Calculated properties

compound & space group & functional & absorption of a small sphere in water (400 to 700 nm) [μm²/μm³] & absorption of a small sphere in water (700 to 1350 nm) [μm²/μm³] \\
\hline
Mn5W & F-43m & DFT (r2SCAN) & 9.5 & 2.8 \\